At the N12 level, Pb3MgSe3Te (Pmm2, no. 25) shows a volume of 28.2 Å³/atom.

At the HSE level, Al4IrRh3 (P4/mmm, no. 123) (-2% biaxial strain in the (110) plane) shows a calculated band gap of 0.00 eV.

At the optPBE-vdW level, CrZr4S4 (I4/m, no. 87) shows a calculated band gap of 0.00 eV.

According to SOGGA, Pt15Fe4Mn (P4/mmm, no. 123) (remark: doubtful: it includes the strain energy of another functional's geometry) has a formation energy of -0.19 eV/atom.